Calculated properties

With PBEsol, we obtain for cubic Ta-Ru-Ag-Al compound TaRuAgAl (space group F-43m, No. 216) an average DOS within approximately ±0.2 eV of the Fermi level of 0.934 states/eV per atom and an average vF of 2.589 10⁵ m/s. Calculations on monoclinic Ag2Au6GeSb (space group C2, No. 5) with PBEsol yield an average DOS within approximately ±0.2 eV of the Fermi level of 0.256 states/eV per atom. Calculations on tetragonal Sc-Nb-Mn-Fe compound ScNbMnFe (space group P4_2/mmc, No. 131) ((001) biaxial strain, ε = +1.5%) with LDA (VWN) yield an average DOS within approximately ±0.2 eV of the Fermi level of 1.100 states/eV per atom and a maximum atom-resolved spin moment of 0.000 μB. With PBEsol, we obtain for monoclinic Cu3Pd3In2SnSb (space group Pm, No. 6) an average DOS within approximately ±0.2 eV of the Fermi level of 0.287 states/eV per atom. With AM05, we obtain for cubic gold antimonide (AuSb2) (space group Fm-3m, No. 225) (with the lattice vectors of AuAl2) an average DOS within approximately ±0.2 eV of the Fermi level of 0.468 states/eV per atom and an average vF of 9.642 10⁵ m/s. Calculations on SrAg4Zn (space group P-6m2) (+3% biaxial strain in the (0001) plane, other dimensions held) with rMS-RPBEl yield an average DOS within approximately ±0.2 eV of the Fermi level of 0.437 states/eV per atom, a ΔE vs. the undeformed cell of 14.20 meV per atom and a ⟨σ∥⟩ (tension positive) of 3.387 GPa. With PBEsol, we obtain for rhombohedral Mg-Gd-Pd-In compound MgGdPd4In2 (space group R-3m, No. 166) an average DOS within approximately ±0.2 eV of the Fermi level of 0.385 states/eV per atom, a spin polarization around the Fermi energy of -0.93 % and a maximum atom-resolved spin moment of 6.806 μB. With PBEsol, we obtain for hexagonal Sr-Au compound SrAu5 (space group P6/mmm, No. 191) (remark: doubtful) an average DOS within approximately ±0.2 eV of the Fermi level of 0.396 states/eV per atom. Calculations on hexagonal Ti-Mo-Cu compound Ti2MoCu6 (space group P6/mmm, No. 191) (pressure: 4.5 GPa) with SCAN+rVV10 yield an average DOS within approximately ±0.2 eV of the Fermi level of 0.341 states/eV per atom. With MVS, we obtain for hexagonal La-Li-Ga compound LaLiGa (space group P6_3/mmc, No. 194) an average DOS within approximately ±0.2 eV of the Fermi level of 0.782 states/eV per atom. With PBEsol, we obtain for tetragonal Au-Sn compound Au4Sn (space group I4/m, No. 87) an average DOS within approximately ±0.2 eV of the Fermi level of 0.288 states/eV per atom. With PBEsol, we obtain for Fe2PtGa3 (space group P4/mmm) an average DOS within approximately ±0.2 eV of the Fermi level of 0.812 states/eV per atom, a spin polarization around the Fermi energy of -8.95 % and a maximum atom-resolved spin moment of 0.057 μB. Calculations on monoclinic Cr-Ru-Ir compound CrRu2Ir6 (space group C2/m, No. 12) with HSE06 yield an average DOS within approximately ±0.2 eV of the Fermi level of 0.656 states/eV per atom. With PBEsol, we obtain for orthorhombic Y-Pt-Ga compound Y4PtGa3 (space group Imm2, No. 44) (pressure: 1.5 GPa) an average DOS within approximately ±0.2 eV of the Fermi level of 0.751 states/eV per atom. With LDA, we obtain for orthorhombic Mn-Ir-Zn compound MnIrZn4 (space group Immm, No. 71) (remark: not the ground state) an average DOS within approximately ±0.2 eV of the Fermi level of 0.596 states/eV per atom, a spin polarization around the Fermi energy of -48.81 % and a maximum atom-resolved spin moment of 3.272 μB. Calculations on monoclinic ordered NiZr0.5Ti0.5 (space group C2/m, No. 12) (pressure: 7.5 GPa) with v2-sregTM yield an average DOS within approximately ±0.2 eV of the Fermi level of 0.602 states/eV per atom. With HSE06, we obtain for CaEuFe4Si4 (space group Cmmm) (-3% biaxial strain in the (010) plane) an average DOS within approximately ±0.2 eV of the Fermi level of 0.325 states/eV per atom, a spin polarization around the Fermi energy of 21.30 % and a maximum atom-resolved spin moment of 6.843 μB. With PBEsol, we obtain for tetragonal barium copper tin germanide (BaCu2SnGe) (space group I4mm, No. 107) an average DOS within approximately ±0.2 eV of the Fermi level of 0.402 states/eV per atom. Calculations on orthorhombic Mn-Fe-Pt-Pd compound Mn2Fe3Pt2Pd (space group Pmm2, No. 25) with HSE06 (remark: not the ground state) yield an average DOS within approximately ±0.2 eV of the Fermi level of 0.299 states/eV per atom, a spin polarization around the Fermi energy of -26.17 % and a maximum atom-resolved spin moment of 4.307 μB. With r2SCAN, we obtain for Mg5Zn (space group Amm2) (+3% biaxial strain in the (100) plane) an average DOS within approximately ±0.2 eV of the Fermi level of 0.323 states/eV per atom, a ΔE vs. the undeformed cell of 10.78 meV per atom and a ⟨σ∥⟩ (tension positive) of 2.507 GPa. Calculations on cubic Mn-Co-Pt-Al compound MnCoPtAl (space group F-43m, No. 216) with vdW-DF2 yield an average DOS within approximately ±0.2 eV of the Fermi level of 0.206 states/eV per atom, an average vF of 7.805 10⁵ m/s, a spin polarization around the Fermi energy of 94.95 % and a maximum atom-resolved spin moment of 3.460 μB. With TM, we obtain for orthorhombic Au-Pd-Sn compound AuPd2Sn2 (space group Pmma, No. 51) an average DOS within approximately ±0.2 eV of the Fermi level of 0.385 states/eV per atom. Calculations on orthorhombic W-Ir-Co compound WIr2Co (space group Amm2, No. 38) with vdW-DF2 yield an average DOS within approximately ±0.2 eV of the Fermi level of 0.678 states/eV per atom, a spin polarization around the Fermi energy of 5.42 % and a maximum atom-resolved spin moment of 0.692 μB. With PBEsol+SOC, we obtain for VRu7 (space group P-6m2) an average DOS within approximately ±0.2 eV of the Fermi level of 1.018 states/eV per atom.